DFT (PBEsol) predicts that a (11-20) slab of AlBAs$_2$ (around 9 Å thick, {110} surface in the parent cubic setting) has an electron affinity of 4.56 eV. DFT (r2SCAN) gives Hf$_4$TiSnSi$_2$O$_{16}$ (space group P-4m2, no. 115) an electron effective mass of 0.76 m_e. WC gives an ultrathin sheet of zirconium triselenide (ZrSe$_3$) a calculated band gap of 0.16 eV. HSE06@PBE predicts that a (10-10) slab of wurtzite boron monophosphide (space group P6$_3$mc, no. 186) (slab thickness = 8.3 Å) has an ionization potential of 5.55 eV.